compound; system; method; remark; energy of reaction per attached molecule starting from the unfunctionalised substrate and the gas (negative if downhill) [eV]
clean copper (111) surface; ordered monolayer of the phosphonic acid C12H11O3P (R-PO(OH)2 → RPO3H* + ½ H2, R = biphenyl-4-yl), 5.21 molecules per nm², 2 per cell; optB88-vdW on rev-vdW-DF2 geometries; not checked against measurements; -1.64